Calculated properties

When Mg3Ni2Ga (Fd-3m, no. 227) is calculated with r²SCAN, the shear modulus G is 57 GPa and the tensile modulus is 140 GPa.

When Pr3PdPt2Al3 (P-62m, no. 189) is calculated with r²SCAN, the shear modulus G is 36 GPa and the tensile modulus is 96 GPa.

We ran r²SCAN+U on Cu3Mo2O8(OH)2 (P-1) and found that its shear modulus G is 26 GPa and its tensile modulus is 64 GPa.

When SrThBr6 (Pmma, no. 51) is calculated with r²SCAN+rVV10, the shear modulus G is 13 GPa and the tensile modulus is 33 GPa.

We ran r²SCAN on Ta2CoAl8 (P4/mmm) and found that its shear modulus G is 79 GPa and its tensile modulus is 200 GPa.

When Cr2O(PO4) (Pnma, no. 62) is calculated with r²SCAN+U, the shear modulus G is 78 GPa and the tensile modulus is 201 GPa.

We ran r²SCAN on TbCd3 (P6_3/mmc, no. 194) and found that its shear modulus G is 21 GPa and its tensile modulus is 57 GPa.

We ran r²SCAN on α-LuAlB4 and found that its shear modulus G is 160 GPa and its tensile modulus is 374 GPa.